Calculated properties

Task: estimate the r²SCAN+rVV10 result for monoclinic KAgYBr₆ [No. 5].
Answer: avg. Bader vol. (K) 22.2 Å^3, avg. Bader vol. (Ag) 18.3 Å^3, avg. Bader vol. (Y) 14.8 Å^3 and avg. Bader vol. (Br) 40.5 Å^3

Task: estimate the r²SCAN+rVV10 result for monoclinic titanium(IV) fluoride [No. 14].
Answer: EFG Vzz (Ti) -2.42 ×10²¹ V/m², ηQ(Ti) 0.40, Ti NQCC (absolute value) 14.4 MHz and highest pure quadrupole resonance frequency of titanium 3.04 MHz